Crystal & Symmetry & System & Theory & Remark & Result \\
\hline
amorphous In-Ga-Zn-O (In:Ga:Zn = 2:1:1) & - & Zn atom (bonded to 4 O at 1.94 to 2.00 Å), defect-free, quenched sample 1 & HSE06 on r2SCAN geometries & such values missed their lab check; a learned potential made the glass & C_Q (e²qQ/h) of ⁶⁷Zn 17.5 MHz \\
cation-anion co-doped m-Hf$_{0.5}$Zr$_{0.5}$O$_{2}$ (P21/c), V on 6.25% of cation sites, N on 3.12% of anion sites & - & stress-free, one quasi-random Hf15Zr15V2O62N2 cell & HSE06 & not checked against measurements & calculated band gap (counting any defect levels) 4.03 eV \\
gaseous YBr & - & name: yttrium monobromide & ωB97M-V without VV10//ωB97X-D3(BJ) & - & dipole moment 2.86 D \\
amorphous In-Ga-Zn oxide (In:Ga:Zn = 3:1:2) & - & O atom (bonded to 1 In and 2 Ga; 3.96 Å from the defect) at an O vacancy holding one H (charge +1; as H on metal; the missing O was bonded to 3 In; nearest metals In at 2.1 Å, In at 2.2 Å, In at 2.6 Å, Zn at 3.3 Å and Zn at 3.5 Å) & LAK on r2SCAN geometries & such values missed their lab check; a learned potential made the glass & ¹⁷O quadrupole coupling constant (C_Q) 5.43 MHz \\
gaseous BH(OtBu)⁺ & - & singlet, cation of: (tert-butoxo)hydridoboron & ωB97X-D3(BJ) & - & net Hirshfeld charge on the B atom 0.52 e; Hirshfeld charge q of the H atom bonded only to the central B 0.07 e; Hirshfeld (stockholder) charge of the t-butoxy moiety 0.40 e \\
Dy$_{2}$O$_{3}$ & Ia-3 & substitutional boron impurity at the oxygen site, with the pure elements as reservoirs & HSE06 & an unsure finite-size correction; the guest's 4f shell is frozen; not checked against measurements & formation energy in the +5 charge state with the Fermi level at the valence band maximum -7.88 eV \\
MgZn2-type CaLi$_{2}$ & - & r2SCAN structure & LAK + Boltzmann transport with a constant mean free path & the same calculation in r2SCAN missed its lab check & 295 K Hall concentration (unsigned, from the mean Hall coefficient) 11.3 ×10²² cm⁻³; Hall mobility per nm of mean free path at 295 K 0.412 cm2/V·s \\
thermal Mo ALD on Mo(111) with Mo((CH$_{3}$)$_{3}$CN)2(N(CH$_{3}$)$_{2}$)2 as the precursor and then NH$_{3}$ as the co-reactant & - & doses: 10 Pa for 2 s then 100 Pa for 10 s, with 5 s purges & a mean-field microkinetic model on r2SCAN+rVV10//rev-vdW-DF2 (worse than guessing on published processes) & this model missed its lab check; the model has no sink for the precursor's carbon, so any that stays limits growth; saturation is unsure, as dense layers rebuild the surface; no growth of Mo, with solid MoC favoured; that may be false, as this functional puts deposition too far uphill & net Mo gain per ALD cycle at a substrate temperature of 400 °C 0.00 atoms/nm² \\
OH/Ir(111) & - & 1.03 nm² cell & optB88-vdW//rev-vdW-DF2 & at best metastable in rev-vdW-DF2; lies above a mixture of thinner and denser layers in rev-vdW-DF2 & mean energy of formation per adsorbate from H$_{2}$O(g) and H$_{2}$(g) at 3.9 per nm² -0.02 eV; mean energy of formation per adsorbate from H$_{2}$O(g) and H$_{2}$(g) at 9.7 per nm² -0.05 eV \\
fluorinated m-HfO$_{2}$(-111) with 18.3 F/nm² & - & reaction Hf* + 4 F* + 2 Hacnac(g) → Hf vacancy + HfF2(acnac)2(g) + 2 HF(g) (acnac = 4-iminopent-2-en-2-olate) at a top Hf atom (originally bonded to already come out onto the surface, 6.3 Å from its site, and has 6 F), in a rebuilt form of the surface, 1.31 nm² cell & ωB97M-V//r2SCAN+rVV10 & r2SCAN+rVV10 missed its lab check on which materials etch; the surface has many rebuilt forms, and lower ones may exist; the surface is metastable, as it has a lower form & overall reaction energy, normalized per atom removed 2.56 eV \\
amorphous In-Ga-Zn-O (In:Ga:Zn = 1:1:4) & - & O atom (neighbours Zn at 1.89 Å (which has 3 O), Zn at 1.95 Å (4 O), Zn at 1.99 Å (4 O), Zn at 2.19 Å (4 O); 2.89 Å from the defect) at an O vacancy holding one H (charge 0; as H on metal; the missing O was bonded to 4 Zn; nearest metals Zn at 1.5 Å, Zn at 2.3 Å, Zn at 2.9 Å, Zn at 3.1 Å and Zn at 3.2 Å) & HSE06 on r2SCAN geometries & not checked against measurements; a learned potential made the glass; it may ionize in a larger cell; this form is never the stable one in HSE06 & Fermi contact coupling A$_{iso}$ of ¹⁷O -49.1 MHz; principal ¹⁷O HFCC (smallest in magnitude) -41.0 MHz; intermediate-magnitude principal value of the ¹⁷O hyperfine tensor -41.7 MHz; ¹⁷O hyperfine tensor eigenvalue of greatest magnitude -64.6 MHz \\
a-InGaZnO$_{4}$ (cooling rate 3 K/ps) & - & Ga atom (bonded to 5 O; to 4 O without the defect; 3.33 Å from the defect) at an O vacancy holding one H (charge +1; as H on metal; the missing O was bonded to 2 In and 1 Zn; nearest metals Zn at 1.8 Å, In at 2.1 Å, In at 2.1 Å, Ga at 3.3 Å and Zn at 3.5 Å) & LAK on r2SCAN geometries & such values missed their lab check; a learned potential made the glass & ⁷¹Ga quadrupolar coupling constant C_Q -12.5 MHz \\
thermal ALD of RhAl on Al/Rh-terminated RhAl(110) from Rh(CH2CHCH2)(CO)2, then AlI3, then H2 & - & doses: 10 Pa for 2 s then 100 Pa for 10 s then 100 Pa for 10 s, with 5 s purges & a mean-field microkinetic model on rev-vdW-DF2 (worse than guessing on published processes) & this model missed its lab check; the model has no sink for the precursor's carbon, so any that stays limits growth; the precursor may go on decomposing, so the real window may end far lower; the film may be impure; by-products leave only because the model's crowding weakens their binding & minimum temperature of the ALD window, scanned from 50 to 400 °C 200 °C \\
the gas-phase ligand exchange MoF6 + SiH(CH3)3 → MoHF5 + SiF(CH3)3 & - & - & ωB97M-V//ωB97X-D3(BJ) & not checked against measurements; part of the path wasn't followed, so the barrier may be higher & ΔH‡ (298 K, singlet path, vs. separated reactants) 54.9 kJ/mol \\
Si$_{0.5}$Ge$_{0.5}$(100)-(2×1) slab with one H adsorbed on each atom of the surface dimers & - & tetrakis(dimethylamido)hafnium adsorbed, 1.22 nm² cell, gas at 10 Pa & transition-state theory on optB88-vdW//r2SCAN+rVV10 & not checked against measurements; one random arrangement of the alloy & log10 of the fractional coverage of physisorbed or chemisorbed intact molecules in equilibrium with the gas at 250 °C, not counting reactions -7.5 \\
HfZrO4 & Pc & interstitial Ga, an ordered alloy, in the lowest form on its migration path & GGA-PBEsol & a rival form or path lies close; not checked against measurements & V$_{rel}$ (q = +1, E$_{F}$ = VBM) 12.5 Å^3; relaxation volume (charge state +1, electron reservoir at the CBM) 14.8 Å^3 \\
S substituting for Ni at the Σ7 (321)[-111] symmetric tilt grain boundary in CsCl-type NiAl & - & one solute atom per 0.92 nm² & RPBE & not checked against measurements & free-surface minus interface segregation energy per solute atom (Rice-Wang, negative = embrittling), with the solute at its as-cleaved surface site -1.74 eV \\
SiClI$_{2}$(ads) on PtSi(011) (b < a < c setting) with outermost Si layer & - & - & rev-vdW-DF2 & a bond is so stretched that an adsorbate may be little more than its pieces & net QTAIM charge on the adsorbate -0.67 e; adsorbate-induced work function change, one adsorbate per 1.58 nm² -0.32 eV; highest harmonic wavenumber of the adsorbate 283 cm⁻¹ \\
gas-phase reaction Si(CH3)3(N(CH3)2) + C6H5OH → Si(CH3)3(OC6H5) + HN(CH3)2 & - & second reactant: a molecular model of a phenolic hydroxyl; surface modeled: an oxidised carbon mask, or a resist & PW6B95-D3(BJ)//ωB97X-D3(BJ) & not checked against measurements & enthalpy of reaction at 298 K -50.6 kJ/mol \\
gas-phase dissociative ionization e⁻ + ZrCl(OMe)2 → ZrCl(OMe)⁺ + OCH3 + 2 e⁻ & - & - & B2GP-PLYP-D3(BJ)//ωB97X-D3(BJ) & not checked against measurements & thermodynamic energy threshold E$_{thr}$ at 0 K 11.72 eV \\
tetragonal (P42/nmc) HfO2 with Si on 6.25% of the cation sites and uncompensated vacancies on 3.12% of the O sites & - & stress-free, one quasi-random Hf30Si2O62 cell & r2SCAN+rVV10 & - & average Bader charge of Si 3.31 e; average Bader charge of Hf 2.65 e; average Bader charge of O -1.39 e \\
amorphous In-Zn mixed oxide with a molar In-to-Zn ratio of 2:1 & - & O atom (bonded to 3 In; 3.18 Å from the defect) at interstitial H (charge +1; as a hydroxyl; nearest metals Zn at 2.3 Å, In at 2.6 Å, In at 2.6 Å, Zn at 2.6 Å and In at 2.9 Å) & r²SCAN & not checked against measurements; a learned potential made the glass; without the cell's charged background, about 0.2 eV higher per unit of positive charge; with the core hole its sign may differ & initial-state O 1s core-level shift (CLS) from the mean O binding energy in the defect-free film -0.28 eV; ΔE$_{B}$(O 1s, initial state) with respect to the same site in the defect-free cell 0.03 eV \\
Al self-diffusion along the Σ7 (321)[-111] symmetric tilt grain boundary in fcc Al & - & - & RPBE & the same calculation in r2SCAN missed its lab check & Q along [-111] (formation + migration) 0.67 eV; Q along [1-45] (formation + migration) 0.67 eV; activation energy difference relative to bulk diffusion, along the easiest direction -0.57 eV \\
N on O's site in amorphous Ga-Zn oxide (Ga:Zn = 1:1) & - & at an O site originally bonded to Ga at 1.89 Å, Zn at 1.94 Å, Zn at 1.97 Å, Zn at 2.05 Å, Fermi level at the conduction band minimum, against ½N2 and ½O2 & r²SCAN & a learned potential made the glass; not checked against measurements, and a related check on crystals missed; one site in one model & E$_{form}$, charge state +1 5.92 eV; E$_{form}$, charge state -1 3.36 eV \\